Computed values

As2NiS4 (P21/c, #14) by derived from the Bethe-Salpeter equation (on r2SCAN's bands) and from G0W0 with the Bethe-Salpeter equation (from r2SCAN) -> ratio of the singlet-triplet splitting to the singlet's energy 36 %
As3Cl7 (P-1, #2) by derived from the Bethe-Salpeter equation (on r2SCAN's bands) and from G0W0 with the Bethe-Salpeter equation (from r2SCAN) -> ratio of the singlet-triplet splitting to the singlet's energy 57 %
As4O6S6 (R-3m, #166) by derived from the Bethe-Salpeter equation (on r2SCAN's bands) and from G0W0 with the Bethe-Salpeter equation (from r2SCAN) -> ratio of the singlet-triplet splitting to the singlet's energy 11 %
F2O6S4Te2 (P-1, #2) by derived from the Bethe-Salpeter equation (on r2SCAN's bands) and from G0W0 with the Bethe-Salpeter equation (from r2SCAN) -> ratio of the singlet-triplet splitting to the singlet's energy 67 %